First-principles data

## (2×1)-reconstructed Si0.5Ge0.5(100) with each dimer atom capped by one H, reaction Ge-H* + SiCl4 → Ge-Cl* + SiHCl3, slab cell with a surface area of 1.22 nm²
HSE06-D3(BJ)//r²SCAN+rVV10 results
remark: r2SCAN+rVV10 missed its lab check on barriers; one random arrangement of the alloy
activation barrier (from the adsorbed state): 1.48 eV
transition-state energy (relative to the separated reactants): 0.99 eV